Computed values

| formula | space group | case | functional | remark | result |
|---|---|---|---|---|---|
| F_i defect in amorphous In-Ga-Zn oxide, cation ratio In:Ga:Zn = 5:1:3 | - | site where it relaxes to a fluoride ion in the -1 charge state, F coordinated to two In (2.23, 2.23 Å) and one Zn (2.38 Å), Fermi level at the CBM, referenced to ½F₂ | HSE06 | a learned potential made the glass; not checked against measurements; one site in one model | ΔEf (charge -1) -2.74 eV |
| bare (1̄11)-oriented monoclinic ZrO₂ surface | - | ordered monolayer of the thiol C6H6S (R-SH → RS* + H*, R = phenyl, H* on a surface anion), areal density 2.25 nm⁻², 1-molecule supercell | optB88-vdW on rev-vdW-DF2 geometries | not checked against measurements | SAM formation energy per molecule vs the unfunctionalized surface and gas-phase precursor (negative if exothermic) -2.05 eV |
| a-SiO₂ slab with 4.1 surface OH per nm² | - | reaction O-[C3H9Si]* + InCp → O-In* + [C3H9Si]C5H5 (InCp = (cyclopentadienyl)indium) at a full inhibitor layer of (dimethylamino)trimethylsilane (bound by SiMe3(NMe2) + H* → SiC3H9* + C2H7N; 2.8 per nm²), less one molecule per cell,, supercell area 1.45 nm², p_gas = 10 Pa | transition-state theory on optB88-vdW//r2SCAN+rVV10 | not checked against measurements; one patch of a glass that a learned potential made; the slab has a lower form; with estimated vibrations | log10 of the net turnover frequency in s⁻¹ at 150 °C, neglecting competing reactions -21.4; log10 of the net turnover frequency in s⁻¹ at 250 °C, neglecting competing reactions -17.2; log10 of the net turnover frequency in s⁻¹ at 350 °C, neglecting competing reactions -14.3 |
| PF₃* on I-precovered Ru(0001), 2.5 I nm⁻² | - | 1.59 nm² of surface per periodic cell | rev-vdW-DF2 | this method missed its lab check on clean surfaces; the layer rearranges into a lower form than its reference; the search may have missed a lower arrangement of the layer; the clean surface's cell may differ in width | ΔΔE_ads vs. clean surface (positive = weaker binding) -0.06 eV |
| amorphous InGaZnO4 (cooled at 3 K/ps) | - | O atom (bonded to 1 Ga and 3 Zn; 2.31 Å from the defect) at an O vacancy (charge +2; the missing O was bonded to 1 In, 1 Ga and 2 Zn; nearest metals Zn at 2.1 Å, Zn at 2.2 Å, Ga at 2.2 Å, In at 2.3 Å and Ga at 2.9 Å) | LAK on r2SCAN geometries | such values missed their lab check; a learned potential made the glass | nuclear quadrupole coupling constant C_Q of ¹⁷O 3.22 MHz |
| fluorinated α-Al₂O₃(0001) with 15.3 F/nm² | - | ligand transfer F* + SiCl2(CH3)2 → Cl* + SiFCl(CH3)2, which hands Cl to a top Al atom (originally bonded to 3 O and 3 F), simulation cell with a 1.37 nm² cross-section parallel to the surface | ωB97M-V//r2SCAN+rVV10 | r2SCAN+rVV10 missed its lab check on barriers; a surface atom is also pulled from its site; the product has a lower form | overall activation energy with desorption included, taken as the largest climb from any state to a later one 3.09 eV |
| single Fe atom on a freestanding h-BN monolayer with a tetravacancy made by removing one nitrogen atom and its three nearest neighbours | - | at the transition state for crossing the sheet | r2SCAN+rVV10 | - | vertical distance from the sheet midplane 0.08 Å; Bader charge of Fe 1.33 e; Hirshfeld magnetic moment of Fe 2.80 Bohr magnetons; spin moment of the whole cell (N↑ − N↓) 4 Bohr magnetons; minimum Fe–N separation 1.75 Å; minimum Fe–B separation 2.29 Å |
| As–Bi pair (neutral atoms, isolated) | - | lowest state identified, atoms colliding head-on, vs. initial relative kinetic energy | scalar-relativistic ωB97M-V | not checked against measurements | r_min(E = 300 eV) 0.950 Å; r_min(E = 1000 eV) 0.705 Å; r_min(E = 3000 eV) 0.514 Å |
| tetragonal SnO | - | oxygen divacancy (VO–VO), charge +2, atom: O with 4 Sn at 2.15 to 2.43 Å, 2.4 Å from the defect | r2SCAN ΔSCF | such values missed their lab check | EB(O 1s) − EB(O 1s, perfect crystal) 0.26 eV; initial-state contribution to the O 1s core-level shift relative to the perfect crystal 0.44 eV; final-state contribution to the O 1s core-level shift relative to the perfect crystal -0.18 eV |
| IrLi | #187 | relaxed using the r2SCAN functional | PBEsol | - | ballistic-limit conductance per cross-sectional area, current crossing the (0001) plane 0.0756 ×10¹⁵ S/m²; ballistic-limit conductance per cross-sectional area, current crossing the (101̄0) plane 1.16 ×10¹⁵ S/m²; ballistic-limit conductance per cross-sectional area, current crossing the (112̄0) plane 1.22 ×10¹⁵ S/m²; ballistic-limit conductance per cross-sectional area, current crossing the (101̄1) plane 1.03 ×10¹⁵ S/m² |
| Os | #194 | (0001) intrinsic stacking fault of type I2 with an O interstitial | PBEsol on r2SCAN geometries | not checked against measurements | segregation energy at the lowest-energy site in the fault (negative = bound) -1.565 eV |
| an α-In2Se3-type monolayer of In2Se3 | - | at +2% biaxial strain, uniform polarization reversal at fixed lattice | HSE06 on r2SCAN+rVV10 geometries | not checked against measurements; not at this method's own saddle | switching barrier 119.89 meV per 5-atom cell |